First-principles data

1. BaYbFe6Pt2Sb24 [R-3], temperature: 300: Boltzmann equation in r²SCAN average lattice thermal conductivity at 300 K (r2SCAN) 1.35 W m-1 K-1, minimum over directions of the lattice thermal conductivity κ<sub>l</sub> at 300 K from r2SCAN Boltzmann transport 1.30 W m-1 K-1, ratio of largest to smallest principal lattice thermal conductivity at 300 K from the phonon Boltzmann equation at the r²SCAN level 1.12, r2SCAN Boltzmann-equation mean phonon linewidth relative to frequency at 300 K 1.79 %, ratio of coherence conductivity κ<sub>c</sub> to total lattice thermal conductivity κ<sub>L</sub> at 300 K (BTE with the r2SCAN functional) 17.39 %
2. InHg<sub>2</sub>CuS<sub>4</sub> [I-42m], temperature: 300: Boltzmann equation in r²SCAN (remark: without scattering by electrons) average lattice thermal conductivity at 300 K (r2SCAN) 1.56 W m-1 K-1, minimum over directions of the lattice thermal conductivity κ<sub>l</sub> at 300 K from r2SCAN Boltzmann transport 0.94 W m-1 K-1, ratio of largest to smallest principal lattice thermal conductivity at 300 K from the phonon Boltzmann equation at the r²SCAN level 1.97
3. Ga<sub>2</sub>CdSiP<sub>4</sub> [I-4], temperature: 300: Boltzmann equation in r²SCAN average lattice thermal conductivity at 300 K (r2SCAN) 20.2 W m-1 K-1, minimum over directions of the lattice thermal conductivity κ<sub>l</sub> at 300 K from r2SCAN Boltzmann transport 17.80 W m-1 K-1, ratio of largest to smallest principal lattice thermal conductivity at 300 K from the phonon Boltzmann equation at the r²SCAN level 1.21, r2SCAN Boltzmann-equation mean phonon linewidth relative to frequency at 300 K 0.72 %, ratio of coherence conductivity κ<sub>c</sub> to total lattice thermal conductivity κ<sub>L</sub> at 300 K (BTE with the r2SCAN functional) 0.35 %
4. VThN<sub>3</sub> [C2/c], temperature: 300: Boltzmann equation in r²SCAN average lattice thermal conductivity at 300 K (r2SCAN) 3.7 W m-1 K-1, minimum over directions of the lattice thermal conductivity κ<sub>l</sub> at 300 K from r2SCAN Boltzmann transport 2.85 W m-1 K-1, ratio of largest to smallest principal lattice thermal conductivity at 300 K from the phonon Boltzmann equation at the r²SCAN level 1.87, r2SCAN Boltzmann-equation mean phonon linewidth relative to frequency at 300 K 2.11 %, ratio of coherence conductivity κ<sub>c</sub> to total lattice thermal conductivity κ<sub>L</sub> at 300 K (BTE with the r2SCAN functional) 9.57 %
5. CoS [F-43m], temperature: 300: Boltzmann equation in r²SCAN (remark: without scattering by spins) average lattice thermal conductivity at 300 K (r2SCAN) 67.5 W m-1 K-1, minimum over directions of the lattice thermal conductivity κ<sub>l</sub> at 300 K from r2SCAN Boltzmann transport 67.49 W m-1 K-1, ratio of largest to smallest principal lattice thermal conductivity at 300 K from the phonon Boltzmann equation at the r²SCAN level 1.00
6. AlGa<sub>2</sub>N<sub>3</sub> [P3m1], temperature: 300: Boltzmann equation in r²SCAN average lattice thermal conductivity at 300 K (r2SCAN) 121.2 W m-1 K-1, minimum over directions of the lattice thermal conductivity κ<sub>l</sub> at 300 K from r2SCAN Boltzmann transport 72.48 W m-1 K-1, ratio of largest to smallest principal lattice thermal conductivity at 300 K from the phonon Boltzmann equation at the r²SCAN level 2.01, r2SCAN Boltzmann-equation mean phonon linewidth relative to frequency at 300 K 0.20 %
7. Ta<sub>2</sub>BiLaCa<sub>4</sub>O<sub>12</sub> [P2<sub>1</sub>], temperature: 300: Boltzmann equation in r²SCAN average lattice thermal conductivity at 300 K (r2SCAN) 1.76 W m-1 K-1, mean fractional phonon linewidth ⟨Γ/ω⟩ at T = 300 K from r²SCAN 3.8 %, ratio of coherence conductivity κ<sub>c</sub> to total lattice thermal conductivity κ<sub>L</sub> at 300 K (BTE with the r2SCAN functional) 35.32 %
8. PaLuO<sub>4</sub> [P4/mmm], temperature: 300: Boltzmann equation in r²SCAN average lattice thermal conductivity at 300 K (r2SCAN) 10.6 W m-1 K-1, minimum over directions of the lattice thermal conductivity κ<sub>l</sub> at 300 K from r2SCAN Boltzmann transport 9.56 W m-1 K-1, ratio of largest to smallest principal lattice thermal conductivity at 300 K from the phonon Boltzmann equation at the r²SCAN level 1.16, r2SCAN Boltzmann-equation mean phonon linewidth relative to frequency at 300 K 2.79 %, ratio of coherence conductivity κ<sub>c</sub> to total lattice thermal conductivity κ<sub>L</sub> at 300 K (BTE with the r2SCAN functional) 5.32 %
9. TiTaRu4AlSi [P4/mmm], temperature: 300: Boltzmann equation in r²SCAN (remark: without scattering by electrons) average lattice thermal conductivity at 300 K (r2SCAN) 18.9 W m-1 K-1, minimum over directions of the lattice thermal conductivity κ<sub>l</sub> at 300 K from r2SCAN Boltzmann transport 16.83 W m-1 K-1, ratio of largest to smallest principal lattice thermal conductivity at 300 K from the phonon Boltzmann equation at the r²SCAN level 1.18
10. Be<sub>2</sub>GeO<sub>4</sub> [I-42m], temperature: 300: Boltzmann equation in r²SCAN average lattice thermal conductivity at 300 K (r2SCAN) 62.1 W m-1 K-1, minimum over directions of the lattice thermal conductivity κ<sub>l</sub> at 300 K from r2SCAN Boltzmann transport 53.99 W m-1 K-1, ratio of largest to smallest principal lattice thermal conductivity at 300 K from the phonon Boltzmann equation at the r²SCAN level 1.45, r2SCAN Boltzmann-equation mean phonon linewidth relative to frequency at 300 K 0.40 %, ratio of coherence conductivity κ<sub>c</sub> to total lattice thermal conductivity κ<sub>L</sub> at 300 K (BTE with the r2SCAN functional) 0.00 %
11. TlPd<sub>2</sub>Fe<sub>6</sub>LaSb<sub>24</sub> [R-3], temperature: 300: Boltzmann equation in r²SCAN average lattice thermal conductivity at 300 K (r2SCAN) 2.32 W m-1 K-1, minimum over directions of the lattice thermal conductivity κ<sub>l</sub> at 300 K from r2SCAN Boltzmann transport 2.31 W m-1 K-1, ratio of largest to smallest principal lattice thermal conductivity at 300 K from the phonon Boltzmann equation at the r²SCAN level 1.01, r2SCAN Boltzmann-equation mean phonon linewidth relative to frequency at 300 K 0.85 %, ratio of coherence conductivity κ<sub>c</sub> to total lattice thermal conductivity κ<sub>L</sub> at 300 K (BTE with the r2SCAN functional) 10.25 %
12. CaFe2O4-type La<sub>2</sub>BaO<sub>4</sub>, temperature: 300: Boltzmann equation in r²SCAN average lattice thermal conductivity at 300 K (r2SCAN) 1.93 W m-1 K-1, minimum over directions of the lattice thermal conductivity κ<sub>l</sub> at 300 K from r2SCAN Boltzmann transport 1.34 W m-1 K-1, ratio of largest to smallest principal lattice thermal conductivity at 300 K from the phonon Boltzmann equation at the r²SCAN level 2.17, r2SCAN Boltzmann-equation mean phonon linewidth relative to frequency at 300 K 5.00 %, ratio of coherence conductivity κ<sub>c</sub> to total lattice thermal conductivity κ<sub>L</sub> at 300 K (BTE with the r2SCAN functional) 23.00 %
13. ThIn<sub>2</sub>O<sub>4</sub> [P4/mmm], temperature: 300: Boltzmann equation in r²SCAN average lattice thermal conductivity at 300 K (r2SCAN) 12.3 W m-1 K-1, minimum over directions of the lattice thermal conductivity κ<sub>l</sub> at 300 K from r2SCAN Boltzmann transport 9.75 W m-1 K-1, ratio of largest to smallest principal lattice thermal conductivity at 300 K from the phonon Boltzmann equation at the r²SCAN level 1.39, r2SCAN Boltzmann-equation mean phonon linewidth relative to frequency at 300 K 2.92 %, ratio of coherence conductivity κ<sub>c</sub> to total lattice thermal conductivity κ<sub>L</sub> at 300 K (BTE with the r2SCAN functional) 2.12 %
14. Sn<sub>3</sub>Cd<sub>3</sub>Cu<sub>2</sub>Rb<sub>10</sub>Sb<sub>2</sub> [Cmcm], temperature: 300: Boltzmann equation in r²SCAN average lattice thermal conductivity at 300 K (r2SCAN) 0.35 W m-1 K-1, r2SCAN Boltzmann-equation mean phonon linewidth relative to frequency at 300 K 7.33 %, ratio of coherence conductivity κ<sub>c</sub> to total lattice thermal conductivity κ<sub>L</sub> at 300 K (BTE with the r2SCAN functional) 45.74 %
15. Li2LuYFe2H12 [I-42d, No. 122], temperature: 300: Boltzmann equation in r²SCAN average lattice thermal conductivity at 300 K (r2SCAN) 3.32 W m-1 K-1, minimum over directions of the lattice thermal conductivity κ<sub>l</sub> at 300 K from r2SCAN Boltzmann transport 3.31 W m-1 K-1, ratio of largest to smallest principal lattice thermal conductivity at 300 K from the phonon Boltzmann equation at the r²SCAN level 1.01, mean fractional phonon linewidth ⟨Γ/ω⟩ at T = 300 K from r²SCAN 4.0 %
16. SnGa<sub>2</sub>ZnN<sub>4</sub> [I-42m], temperature: 300: Boltzmann equation in r²SCAN average lattice thermal conductivity at 300 K (r2SCAN) 75.4 W m-1 K-1, minimum over directions of the lattice thermal conductivity κ<sub>l</sub> at 300 K from r2SCAN Boltzmann transport 73.01 W m-1 K-1, ratio of largest to smallest principal lattice thermal conductivity at 300 K from the phonon Boltzmann equation at the r²SCAN level 1.05, r2SCAN Boltzmann-equation mean phonon linewidth relative to frequency at 300 K 0.29 %, ratio of coherence conductivity κ<sub>c</sub> to total lattice thermal conductivity κ<sub>L</sub> at 300 K (BTE with the r2SCAN functional) 0.16 %
17. Ga<sub>2</sub>ZnSiAs<sub>4</sub> [I-42m], temperature: 300: Boltzmann equation in r²SCAN average lattice thermal conductivity at 300 K (r2SCAN) 25.3 W m-1 K-1, minimum over directions of the lattice thermal conductivity κ<sub>l</sub> at 300 K from r2SCAN Boltzmann transport 24.76 W m-1 K-1, ratio of largest to smallest principal lattice thermal conductivity at 300 K from the phonon Boltzmann equation at the r²SCAN level 1.03, r2SCAN Boltzmann-equation mean phonon linewidth relative to frequency at 300 K 0.44 %, ratio of coherence conductivity κ<sub>c</sub> to total lattice thermal conductivity κ<sub>L</sub> at 300 K (BTE with the r2SCAN functional) 0.45 %
18. Re<sub>2</sub>WHfN<sub>6</sub> [Amm2], temperature: 300: Boltzmann equation in r²SCAN (remark: without scattering by electrons) average lattice thermal conductivity at 300 K (r2SCAN) 47.7 W m-1 K-1, minimum over directions of the lattice thermal conductivity κ<sub>l</sub> at 300 K from r2SCAN Boltzmann transport 23.34 W m-1 K-1, ratio of largest to smallest principal lattice thermal conductivity at 300 K from the phonon Boltzmann equation at the r²SCAN level 2.58
19. IrPTe [P213], temperature: 300: Boltzmann equation in r²SCAN average lattice thermal conductivity at 300 K (r2SCAN) 36.3 W m-1 K-1, minimum over directions of the lattice thermal conductivity κ<sub>l</sub> at 300 K from r2SCAN Boltzmann transport 36.27 W m-1 K-1, ratio of largest to smallest principal lattice thermal conductivity at 300 K from the phonon Boltzmann equation at the r²SCAN level 1.00, r2SCAN Boltzmann-equation mean phonon linewidth relative to frequency at 300 K 0.20 %, ratio of coherence conductivity κ<sub>c</sub> to total lattice thermal conductivity κ<sub>L</sub> at 300 K (BTE with the r2SCAN functional) 0.00 %
20. Al<sub>2</sub>ZnSiAs<sub>4</sub> [I-42m], temperature: 300: Boltzmann equation in r²SCAN average lattice thermal conductivity at 300 K (r2SCAN) 30.5 W m-1 K-1, minimum over directions of the lattice thermal conductivity κ<sub>l</sub> at 300 K from r2SCAN Boltzmann transport 30.40 W m-1 K-1, ratio of largest to smallest principal lattice thermal conductivity at 300 K from the phonon Boltzmann equation at the r²SCAN level 1.01, r2SCAN Boltzmann-equation mean phonon linewidth relative to frequency at 300 K 0.42 %, ratio of coherence conductivity κ<sub>c</sub> to total lattice thermal conductivity κ<sub>L</sub> at 300 K (BTE with the r2SCAN functional) 0.32 %
21. Pd<sub>3</sub>K<sub>2</sub>Te<sub>4</sub> [Fddd], temperature: 300: Boltzmann equation in r²SCAN average lattice thermal conductivity at 300 K (r2SCAN) 0.42 W m-1 K-1, minimum over directions of the lattice thermal conductivity κ<sub>l</sub> at 300 K from r2SCAN Boltzmann transport 0.22 W m-1 K-1, ratio of largest to smallest principal lattice thermal conductivity at 300 K from the phonon Boltzmann equation at the r²SCAN level 2.38, r2SCAN Boltzmann-equation mean phonon linewidth relative to frequency at 300 K 6.00 %, ratio of coherence conductivity κ<sub>c</sub> to total lattice thermal conductivity κ<sub>L</sub> at 300 K (BTE with the r2SCAN functional) 22.00 %
22. ZrOS [P2<sub>1</sub>3], temperature: 300: Boltzmann equation in r²SCAN average lattice thermal conductivity at 300 K (r2SCAN) 9.3 W m-1 K-1, minimum over directions of the lattice thermal conductivity κ<sub>l</sub> at 300 K from r2SCAN Boltzmann transport 9.27 W m-1 K-1, ratio of largest to smallest principal lattice thermal conductivity at 300 K from the phonon Boltzmann equation at the r²SCAN level 1.00, r2SCAN Boltzmann-equation mean phonon linewidth relative to frequency at 300 K 0.75 %, ratio of coherence conductivity κ<sub>c</sub> to total lattice thermal conductivity κ<sub>L</sub> at 300 K (BTE with the r2SCAN functional) 1.95 %
23. Ga<sub>2</sub>InN<sub>3</sub> [Cmc2<sub>1</sub>], temperature: 300: Boltzmann equation in r²SCAN average lattice thermal conductivity at 300 K (r2SCAN) 67.1 W m-1 K-1, minimum over directions of the lattice thermal conductivity κ<sub>l</sub> at 300 K from r2SCAN Boltzmann transport 64.79 W m-1 K-1, ratio of largest to smallest principal lattice thermal conductivity at 300 K from the phonon Boltzmann equation at the r²SCAN level 1.08, r2SCAN Boltzmann-equation mean phonon linewidth relative to frequency at 300 K 0.26 %, ratio of coherence conductivity κ<sub>c</sub> to total lattice thermal conductivity κ<sub>L</sub> at 300 K (BTE with the r2SCAN functional) 0.20 %
24. GaVB<sub>2</sub>O<sub>6</sub> [R-3], temperature: 300: Boltzmann equation in r²SCAN (remark: without scattering by spins) average lattice thermal conductivity at 300 K (r2SCAN) 18.3 W m-1 K-1, minimum over directions of the lattice thermal conductivity κ<sub>l</sub> at 300 K from r2SCAN Boltzmann transport 17.36 W m-1 K-1, ratio of largest to smallest principal lattice thermal conductivity at 300 K from the phonon Boltzmann equation at the r²SCAN level 1.08
25. InLuO<sub>3</sub> [R-3], temperature: 300: Boltzmann equation in r²SCAN average lattice thermal conductivity at 300 K (r2SCAN) 11.6 W m-1 K-1, minimum over directions of the lattice thermal conductivity κ<sub>l</sub> at 300 K from r2SCAN Boltzmann transport 11.26 W m-1 K-1, ratio of largest to smallest principal lattice thermal conductivity at 300 K from the phonon Boltzmann equation at the r²SCAN level 1.05, r2SCAN Boltzmann-equation mean phonon linewidth relative to frequency at 300 K 1.92 %, ratio of coherence conductivity κ<sub>c</sub> to total lattice thermal conductivity κ<sub>L</sub> at 300 K (BTE with the r2SCAN functional) 2.36 %
26. TaNaO<sub>2</sub> [P6<sub>3</sub>/mmc], temperature: 300: Boltzmann equation in r²SCAN average lattice thermal conductivity at 300 K (r2SCAN) 46.3 W m-1 K-1, minimum over directions of the lattice thermal conductivity κ<sub>l</sub> at 300 K from r2SCAN Boltzmann transport 7.11 W m-1 K-1, ratio of largest to smallest principal lattice thermal conductivity at 300 K from the phonon Boltzmann equation at the r²SCAN level 9.27, r2SCAN Boltzmann-equation mean phonon linewidth relative to frequency at 300 K 0.90 %, ratio of coherence conductivity κ<sub>c</sub> to total lattice thermal conductivity κ<sub>L</sub> at 300 K (BTE with the r2SCAN functional) 0.00 %
27. Sn<sub>7</sub>ZrO<sub>16</sub> [P2/m], temperature: 300: Boltzmann equation in r²SCAN average lattice thermal conductivity at 300 K (r2SCAN) 31.4 W m-1 K-1, minimum over directions of the lattice thermal conductivity κ<sub>l</sub> at 300 K from r2SCAN Boltzmann transport 26.23 W m-1 K-1, ratio of largest to smallest principal lattice thermal conductivity at 300 K from the phonon Boltzmann equation at the r²SCAN level 1.56, r2SCAN Boltzmann-equation mean phonon linewidth relative to frequency at 300 K 0.84 %
28. MgAl2O4 spinel [Fd-3m], temperature: 300: Boltzmann equation in r²SCAN average lattice thermal conductivity at 300 K (r2SCAN) 35.8 W m-1 K-1, minimum over directions of the lattice thermal conductivity κ<sub>l</sub> at 300 K from r2SCAN Boltzmann transport 35.79 W m-1 K-1, ratio of largest to smallest principal lattice thermal conductivity at 300 K from the phonon Boltzmann equation at the r²SCAN level 1.00, r2SCAN Boltzmann-equation mean phonon linewidth relative to frequency at 300 K 0.77 %, ratio of coherence conductivity κ<sub>c</sub> to total lattice thermal conductivity κ<sub>L</sub> at 300 K (BTE with the r2SCAN functional) 3.38 % [measured: thermal conductivity = 15.1 W/(m K) (spinel, ceramic)]
29. TaHf<sub>3</sub>CaBa<sub>2</sub>KO<sub>12</sub> [P1], temperature: 300: Boltzmann equation in r²SCAN average lattice thermal conductivity at 300 K (r2SCAN) 1.9 W m-1 K-1, minimum over directions of the lattice thermal conductivity κ<sub>l</sub> at 300 K from r2SCAN Boltzmann transport 1.76 W m-1 K-1, ratio of largest to smallest principal lattice thermal conductivity at 300 K from the phonon Boltzmann equation at the r²SCAN level 1.15, mean fractional phonon linewidth ⟨Γ/ω⟩ at T = 300 K from r²SCAN 5.2 %, ratio of coherence conductivity κ<sub>c</sub> to total lattice thermal conductivity κ<sub>L</sub> at 300 K (BTE with the r2SCAN functional) 38.97 %
30. CO<sub>2</sub> phase V, temperature: 300: Boltzmann equation in r²SCAN average lattice thermal conductivity at 300 K (r2SCAN) 127.7 W m-1 K-1, minimum over directions of the lattice thermal conductivity κ<sub>l</sub> at 300 K from r2SCAN Boltzmann transport 125.26 W m-1 K-1, ratio of largest to smallest principal lattice thermal conductivity at 300 K from the phonon Boltzmann equation at the r²SCAN level 1.06, r2SCAN Boltzmann-equation mean phonon linewidth relative to frequency at 300 K 0.36 %, ratio of coherence conductivity κ<sub>c</sub> to total lattice thermal conductivity κ<sub>L</sub> at 300 K (BTE with the r2SCAN functional) 0.29 %
31. Ta<sub>3</sub>YS<sub>6</sub> [P6<sub>3</sub>22], temperature: 300: Boltzmann equation in r²SCAN average lattice thermal conductivity at 300 K (r2SCAN) 14.9 W m-1 K-1, minimum over directions of the lattice thermal conductivity κ<sub>l</sub> at 300 K from r2SCAN Boltzmann transport 6.26 W m-1 K-1, ratio of largest to smallest principal lattice thermal conductivity at 300 K from the phonon Boltzmann equation at the r²SCAN level 3.08, r2SCAN Boltzmann-equation mean phonon linewidth relative to frequency at 300 K 0.32 %, ratio of coherence conductivity κ<sub>c</sub> to total lattice thermal conductivity κ<sub>L</sub> at 300 K (BTE with the r2SCAN functional) 0.78 %
32. Be<sub>2</sub>LiBO<sub>4</sub> [Pmn2<sub>1</sub>], temperature: 300: Boltzmann equation in r²SCAN average lattice thermal conductivity at 300 K (r2SCAN) 67.9 W m-1 K-1, minimum over directions of the lattice thermal conductivity κ<sub>l</sub> at 300 K from r2SCAN Boltzmann transport 62.54 W m-1 K-1, ratio of largest to smallest principal lattice thermal conductivity at 300 K from the phonon Boltzmann equation at the r²SCAN level 1.22, r2SCAN Boltzmann-equation mean phonon linewidth relative to frequency at 300 K 0.34 %, ratio of coherence conductivity κ<sub>c</sub> to total lattice thermal conductivity κ<sub>L</sub> at 300 K (BTE with the r2SCAN functional) 0.69 %